Computed values

The (101) surface plane of white tin (elemental tin) (11.3 Å thick film) was studied in DFT (PBE), where its D(E) averaged from about 0.2 eV below to about 0.2 eV above E$_{F}$ equals 0.470 states/eV per atom. Within r²SCAN+D3(BJ), a neutral missing germanium atom in scheelite hafnium germanate (supercell size: 24 atoms) is found to have a total spin moment m$_{s}$ of the cell of 4 μB and a largest single-site spin moment (m$_{max}$) of 0.729 μB. A cadmium atom occupying a gallium lattice site in GaIn$_{3}$N$_{4}$ in P$\bar{4}$3m, no. 215 (1 out of 4) was studied in PET-OMAD-S (machine-learned potential), where its energy of substitution equals 2.76 eV. Within r²SCAN+SOC, a niobium atom occupying a tungsten lattice site in TaWMo in I4mm, no. 107 (with 11.1% niobium) is found to have a D(E) averaged from about 0.4 eV below to about 0.4 eV above E$_{F}$ of 0.447 states/eV per atom. The (10$\bar{1}$0) surface plane of CoZn in P6$_{3}$/mmc, no. 194 (6.8 Å thick film) was studied in WC, where its magnetization M equals 0.69 μB per atom. Within MS2, Zr$_{2}$NiAs$_{2}$ in P6$_{3}$/mmc, no. 194 is found to have a D(E) averaged from about 0.4 eV below to about 0.4 eV above E$_{F}$ of 0.232 states/eV per atom. Within DFT (PBE), Ni$_{8}$Mg$_{3}$MnSn$_{4}$ in Pm$\bar{3}$m, no. 221 is found to have a magnetization M of 0.23 μB per atom. The (100) surface plane of Ga$_{3}$As$_{2}$Sb in I$\bar{4}$m2, no. 119 (6.3 Å thick film) was studied in BLYP, where its electron affinity equals 4.11 eV. Within DFT (PBEsol), IrTe2 in C2/m is found to have a D(E) averaged from about 0.2 eV below to about 0.2 eV above E$_{F}$ of 0.198 states/eV per atom. W$_{3}$TaMo$_{2}$B$_{2}$P$_{2}$ in Pm, no. 6 was studied in DFT (PBEsol), where its formation energy equals -0.35 eV per atom. An arsenic atom occupying a selenium lattice site (next to 2 Cd and 2 Hg) in MgCdHg$_{2}$Se$_{4}$ in Pmm2, no. 25 (1 out of 16) was studied in r2SCAN meta-GGA, where its cell length a equals 4.322 angstrom, its lattice parameter b equals 8.659 angstrom, its lattice parameter c equals 6.092 angstrom, its mean dopant-site bond length (CN = 4) equals 2.572 angstrom and its relative change in mean atomic volume equals -0.206 %. Within DFT (PBE), the (010) surface plane of VW$_{2}$N$_{3}$ in Amm2, no. 38 (7.1 Å thick film) is found to have a D(E) averaged from about 0.2 eV below to about 0.2 eV above E$_{F}$ of 0.496 states/eV per atom. Experiment gives Au (Fm-3m) a mean surface energy of 1.35 J/m² (solid-vapor interface). The (0001) surface plane of 4H-gold in P6$_{3}$/mmc, no. 194 (12.0 Å thick film) was studied in DFT (PBE), where its surface formation energy equals 0.92 J/m^2. Within DFT (PBE), BaSrHfTiO$_{6}$ in I$\bar{4}$, no. 82 is found to have an effective mass of electrons of 0.70 m_e. Within DFT-LDA, TiW$_{2}$ in P$\bar{3}$m1, no. 164 (remark: doubtful: it includes the strain energy of another functional's geometry) is found to have a formation energy of -0.10 eV per atom. Within SCAN, neutral platinum on the selenium site in PtSeTe in P3m1, no. 156 (supercell size: 27 atoms) is found to have a D(E) averaged from about 0.4 eV below to about 0.4 eV above E$_{F}$ of 0.246 states/eV per atom.